(101) Y5Pt2Sb surface (space group I4/mcm, tetragonal), outermost layer Y, subsurface Pt / DFT (r2SCAN) / work function φ 2.88 eV